TlCdRhF6 (P312) by PET-MAD-S 1.6 (machine-learned potential) (remark: without LO-TO splitting) → highest zone-center phonon 496 cm-1